With PBEsol on HSE06 geometries, we obtain for a complex of hafnium-site lanthanum and a vacancy on the oxygen sublattice in HfZrO4 (space group Pc, no. 7) (polar orthorhombic phase, Hf and Zr in alternate (001) planes, charge -2, spin 1/2, on the O site with 2 Hf and 1 Zr at a mean 2.11 Å, about C1 symmetry, nucleus: Zr with 7 O at 2.04 to 2.33 Å, 6.19 Å from the atom with the most spin) (remark: hardly checked against measurements for such a metal; much of the isotropic part may be the PAW potential's error; the isotropic part is numerically unsure by about 3 MHz; the orbital term is left out, and may be large; the isotropic part lacks core polarization) a ⁹¹Zr isotropic hyperfine coupling constant of 5.40 MHz.

With r2SCAN ΔSCF, we obtain for a complex of gallium-site beryllium and antisite gallium on the arsenic sublattice in zinc blende GaAs (space group F-43m, no. 216) (charge -1, atom: Ga with 3 Ga at 2.38 Å, part of the defect) (remark: such values missed their lab check, which had only other elements; one k-point can split like atoms by about 0.3 eV) a Ga 2p BE shift due to initial-state effects, relative to the perfect lattice of -0.80 eV.

Calculations on the reaction O-Hf(NEtMe)3* + H2O → O-Hf(NEtMe)2(OH)* + HNEtMe (co-reactant's ligand exchange; following O-H* + Hf(NEtMe)4 → O-Hf(NEtMe)3* + HNEtMe; the grafted Hf is bonded to two O of the surface) on amorphous InGaZnO4 with 6.9 OH per nm² (1.16 nm² cell) with transition-state theory on RPBE//r2SCAN+rVV10 (remark: r2SCAN+rVV10 missed its lab check on barriers; one patch of a glass that a learned potential made; the reference surface relaxed to a lower form) yield a log10 of the reaction rate per free site in s⁻¹ from the gas at 1 Torr and 200 °C of -0.6, a log10 of the reaction rate per free site in s⁻¹ from the gas at 1 Torr and 300 °C of -0.1, a log10 of the reaction rate per free site in s⁻¹ from the gas at 1 Torr and 400 °C of 0.3, a log₁₀ of the first-order rate constant for reaction from the adsorbed state, in s⁻¹, at 100 °C of 5.9, a log₁₀ of the first-order rate constant for reaction from the adsorbed state, in s⁻¹, at 200 °C of 7.3 and a log₁₀ of the first-order rate constant for reaction from the adsorbed state, in s⁻¹, at 300 °C of 8.3.

Calculations on a complex of hafnium-site tin and a lithium interstitial in baddeleyite-type HfO2 (total magnetic moment 1 μB for q = 0 and 0 μB for q = -1, metastable configuration at q = 0) with HSE06 hybrid DFT (remark: one charge is never the lowest (negative U); such energies were too low in their lab check) yield a photon energy of vertical emission on electron capture at charge 0, if radiative of 0.57 eV and a vertical optical ionization energy, electron to the conduction band, initial charge state -1 of 2.87 eV.

Calculations on a ruthenium interstitial in 4H-SiC (4H polytype, charge -1, spin 1/2, about C1 symmetry, nucleus: Si with 4 C at 1.86 to 2.00 Å and 1 Ru at 2.29 Å, 2.29 Å from the atom with the most spin) with DD-PBE0 on HSE06 geometries (remark: the isotropic part lacks core polarization) yield a ²⁹Si isotropic hyperfine coupling constant of 12.3 MHz and a ²⁹Si dipolar hyperfine coupling T (A∥ = a_iso + 2T) of -0.51 MHz.

With ωB97M-V//ωB97X-D3(BJ), we obtain for the homogeneous gas-phase protolytic reaction between MoCl2I2 and HI producing MoClI3 and HCl (remark: this method missed its lab check on activation energies; part of the path wasn't followed, so the barrier may be higher) a Δ‡H at 298 K (triplet PES, referenced to separated reactants) of 44.1 kJ/mol.

Calculations on the band of the N-C stretch of CH2 bonded to C and N (mixed with the N-C stretch of CH3 bonded to N; one mode per cell) at the reacting site after the step (O)2Hf(NEtMe)2* + H2O → (O)2Hf(NEtMe)(OH)* + HNEtMe (earlier: Hf(NEtMe)4 binds at O-H and loses NEtMe as HNEtMe, then the grafted group loses NEtMe as HNEtMe to another O-H) on amorphous SiO2 with 4.1 OH per nm² (1.5 nm² cell) with r2SCAN+rVV10 (remark: such values missed their lab check in r2SCAN+rVV10; one small patch, and a learned potential made the glass; the product may have lower forms) yield a harmonic frequency ω of 1159 1/cm.

Calculations on a Zn atom (bonded to 4 O; to 5 O without the defect; 2.64 Å from the defect) at an O vacancy (charge 0; the missing O was bonded to 3 In and 1 Zn; nearest metals In at 1.2 Å, In at 2.2 Å, In at 2.4 Å, Zn at 2.6 Å and In at 3.6 Å) in amorphous indium zinc oxide with an atomic In:Zn ratio of 2:1 with r2SCAN meta-GGA (remark: not checked against measurements; a learned potential made the glass; it may ionize in a larger cell; with the core hole its sign may differ) yield an initial-state Zn 1s core-level binding energy shift relative to the Zn average in the defect-free film of -0.01 eV and an initial-state ΔBE(Zn 1s) vs. the same atom without the defect of 0.24 eV.

Calculations on the W/o-HfO2/W stack in short circuit ((001)-oriented Pca2_1 film, (110)-oriented metal) (8 cation planes thick, bcc W strained to fit the film, abrupt single-domain model, polarization counted from cubic fluorite, with 1/2 H added for each outermost cation at its top interface, polarized away from the top interface, planes counted from the interface that the polarization points away from) with r2SCAN+rVV10 (remark: not checked against measurements) yield a Fermi-level density of states of cation layer 7 of 0.0088 per eV per cation and a Fermi-level density of states of cation layer 8 of 0.24 per eV per cation.

With rev-vdW-DF2, we obtain for Ni(PF3)4 on Al-terminated NiAl(100) (remark: this method missed its lab check on binding energies; some starts fell apart, so it may be short-lived) a ΔG of adsorption at 200 °C and a pressure of 10 Pa, harmonic adsorbate model of 0.88 eV, a ΔG of adsorption at 300 °C and a pressure of 10 Pa, harmonic adsorbate model of 1.14 eV and a ΔG of adsorption at 400 °C and a pressure of 10 Pa, harmonic adsorbate model of 1.39 eV.

Calculations on the dissociation of adsorbed SiCl2 into adsorbed SiCl and Cl on Mo/Si-terminated tetragonal MoSi2(110) with rev-vdW-DF2 (remark: not checked against measurements) yield a ΔE_r (each adsorbed species calculated separately) of -0.30 eV.

Calculations on the removal of one surface atom as AlF3(g) on rearranged form of fluorinated α-Al2O3(1-102), with terminal F and bridging F, after adsorbing 1.6 HF per nm² (1.22 nm² supercell) with HSE06//r2SCAN+rVV10 (remark: not checked against measurements; a rebuilt layer, which a real surface needn't reach; an upper bound) yield an energy cost of removal at the easiest site found, with any ligands abstracted from the surface of 2.60 eV.

With r2SCAN+rVV10//rev-vdW-DF2, we obtain for the reaction MoO2Cl2* + Si* → MoO2Cl* + SiCl* on Si-terminated Mo3Si(110) precovered with 11.8 O per nm² (supercell area of 1.35 nm²) (remark: the same calculation in rev-vdW-DF2 missed its lab check on clean surfaces' barriers; the surface itself rearranges; the layer rearranges into a higher form than its reference, and a lower one may exist; it may split as it lands; the layer has a lower arrangement that the search missed; the barrier may be too high, as the path starts above the reactants' lowest state) an energy barrier measured from the isolated adsorbed reactants of 4.04 eV.

Calculations on an Al atom (bonded to 4 O at 1.76 to 1.88 Å and 1 N at 1.98 Å; bonded to the added N; 3.2 Å into the amorphous Al2O3 from the interface) at an O vacancy with added N (charge +5; 5.0 Å into the amorphous Al2O3 from the interface) in a stack of amorphous Al2O3 on amorphous InGa3Zn2O8 with PBEsol ΔSCF on HSE06 geometries (remark: atoms' shifts narrowly missed their lab check; one small model of the interface; includes a wider rearrangement of the stack; atoms move off their sites; the frozen core made Al's shifts 12% off in test molecules) yield a XPS binding-energy shift of Al 2p from the same atom's defect-free value of 0.94 eV, an initial-state term of ΔE_B(Al 2p) relative to the same atom in the defect-free model of 1.03 eV and a contribution of final-state screening to the aluminum 2p XPS shift compared with the same atom without the defect of -0.09 eV.

Calculations on gallium-site iron in β-Ga2O3 (charge -1, spin 2, on the Ga site with 6 O at a mean 2.00 Å, about Cs symmetry, nucleus: O with 2 Ga at 1.80 to 1.89 Å and 1 Fe at 2.08 Å, 2.08 Å from the atom with the most spin, mean of 2 alike) with PBEsol on HSE06 geometries yield a ¹⁷O Fermi contact term of -11.7 MHz, a uniaxial hyperfine constant b of the oxygen-17 nucleus (A∥ = a + 2b) of -2.12 MHz, a nuclear quadrupole coupling constant of ¹⁷O of -4.09 MHz and a N↑ − N↓ in the atom's Voronoi cell of 0.080 electrons.

Calculations on interstitial H near the interface of Si3N4 on Si(111) (4.1 Å into the Si from interface 2, bonded to 2 Si at charge +1, bonded to 1 Si at charge -1) with HSE06 hybrid DFT (remark: one site in one model; its depth differs with its charge; this method missed its lab check) yield a thermodynamic transition level ε(0/-1) relative to the Si valence band maximum of 0.96 eV, an E_C − E_t (0/-1, Si) of 0.17 eV, a thermodynamic charge-state transition energy (0/-1) measured from the valence band top of amorphous Si3N4 of 2.30 eV and a trap level (0/-1) below E_C of a-Si3N4 of 2.14 eV.